| formula | space group | case | functional | remark | result |
|---|---|---|---|---|---|
| Mg7In | Fm-3m | - | LDA | - | frequency of the lowest Γ-point optical mode (negative values denote imaginary frequencies) 89.53 1/cm |
| Cu2Sc2SO3 | Cm | - | r²SCAN | - | mean first-shell distance at the Sc site 2.122 angstrom |
| Cu2LaGeSi | I4mm | - | r2SCAN+SOC | - | DOS near EF (about ±0.2 eV) 0.276 states/eV per atom |
| Heusler GaMnCo2 | Fm-3m | ε_[110] = -0.8%, uniaxial | HSE | doubtful | frequency of the lowest Γ-point optical mode (negative values denote imaginary frequencies) 179.8 1/cm |
| Cs2HgS2 | I4/mmm | - | GGA-PBEsol | - | CBM effective mass 0.50 m0 |
| CaZrCo2 | P4/mmm | on the lattice of CaZrIr2 | LDA | doubtful | Fermi velocity averaged over the Fermi surface 2.322 10⁵ m/s |
| In2Au4PBi | I4/mmm | - | AM05 | doubtful | DOS near EF (about ±0.2 eV) 0.493 states/eV per atom |
| Cs2PbF2Cl2 | I4/mmm | - | SevenNet-l3i5 (machine-learned potential) | - | formation enthalpy -2.2 eV per atom |
| NbTiSc2Ge2 | P-4m2 | - | WC | - | DOS near EF (about ±0.2 eV) 0.853 states/eV per atom |
| ZnNb4SiC2 | P-6m2 | with the lattice vectors of Nb4ZnAlC2 | N12 | - | DOS near EF (about ±0.2 eV) 0.513 states/eV per atom |
| Lu3Zn2Ga | P4/mmm | - | PET-OMat-S (machine-learned potential) | - | formation enthalpy -0.4 eV per atom |
| Ba6MgZnS8 | R32 | - | HSE | - | formation enthalpy -2.0 eV per atom |